* YF₃ (010)–Cd (0001) interface: r2SCAN+rVV10 with HSE06 band edges Schottky barrier Φn 3.34 eV
* Ge (001) with an YB₂ overlayer: r2SCAN with HSE06 band edges (remark: this method failed its lab check) Schottky barrier Φn 0.15 eV, Schottky barrier Φp 0.50 eV